Simulation summary

Q: What does hybrid DFT (HSE06) give for an O vacancy with added 2 H near the interface of amorphous HfO2 on amorphous SiO2 (model 2) (1.0 Å into the amorphous HfO2 from interface 1) (remark: one site in one model; a metastable level; this method missed its lab check)?
A: The +2/+1 CTL referenced to the VBM of amorphous HfO₂ is 4.71 eV and the +1/0 CTL referenced to the VBM of amorphous HfO₂ is 1.76 eV.

Task: estimate the DFT (r2SCAN) result for O vacancy in the vicinity of the a-Al₂O₃/a-HfO₂ interface (distance from interface 1 into the amorphous Al₂O₃: 0.1 Å) (remark: one site in one model; one charge is only metastable; the glass itself may hold the carrier; the defect moves or rebonds away from this site; a nearby site is lower; a lower state of another sort isn't counted; a lower structure may be missing; the same calculation in HSE06 missed its lab check).
Answer: +2/+1 CTL referenced to the VBM of amorphous HfO₂ 5.03 eV

Q: What does hybrid DFT (HSE06) give for Ga_As near the HfO₂/GaAs(110) interface (depth 5.2 Å into GaAs from interface 1 (top GaAs(110)/HfO₂ interface), bonded to 4 Ga) (remark: one site in one model; this method missed its lab check)?
A: The 0/-1 CTL referenced to the VBM of amorphous HfO₂ is 3.89 eV, the CTL (0/-1) depth below the a-HfO₂ CBM is 1.67 eV, the energy of the -1/-2 transition level relative to the valence-band edge of GaAs is 0.64 eV, the E_CBM(GaAs) − ε(-1/-2) is 0.61 eV, the -1/-2 CTL referenced to the VBM of amorphous HfO₂ is 4.06 eV and the CTL (-1/-2) depth below the a-HfO₂ CBM is 1.49 eV.